Computed values

Crystal	Symmetry	Case	Method	Remark	Largest spin moment on one atom [μB]
wurtzite MgSe	-	C_Se defect, 1 in 24	mBEEF	doubtful: differences from other cells or methods may come from unequal k-meshes, smearings or other settings	0.725
orthorhombic Ni1 O5 Ti2(001) surface	Cmcm	14.8 Å film	DFT-r2SCAN	-	1.653